| Formula | Theory | Calculated band gap [eV] |
|---|---|---|
| spinel CdAl2O4 | r²SCAN | 3.41 |